* Sn5Ge2Si3 [R3m], Tl replacing Sn (Tl_Sn) (site 2 of 5), 20% Tl: PBEsol density of electronic states g(E) within roughly 0.4 eV on either side of the Fermi level 0.371 states/eV per atom
* Li2ZrRh4Bi [R-3m], Ag replacing Rh (Ag_Rh) (14-fold site), 25% Ag: PBE density of electronic states g(E) within roughly 0.4 eV on either side of the Fermi level 0.439 states/eV per atom